First-principles data

orthorhombic Pt₅Cd₂AlSi₇ [Imm2] by r2SCAN → formation energy -0.53 eV per atom
trigonal Na₂TaW₅N₈ [P3m1] by r2SCAN → formation energy -0.68 eV per atom